First-principles data

r2SCAN+rVV10 predicts that CdZnGe2As4 in I-4 has a theoretical bandgap energy of 0.4 eV.

GGA-PBEsol gives Hf3SiC in Cmcm a shear modulus G of 103 GPa and an E-modulus of 257 GPa.